Computed values

When a polycrystalline fcc Cu interconnect line with no liner (aspect ratio 2, 295 K, diffuse walls, grain length = line width) is calculated with r2SCAN + a Boltzmann-Landauer line model (remark: not checked against measurements; some of the line model's inputs missed their lab checks), the resistivity from phonon scattering is 1.66 μΩ cm, the resistivity added by wall scattering (10 nm wide trench) is 4.77 μΩ cm and the resistivity added by wall scattering (20 nm wide trench) is 2.37 μΩ cm.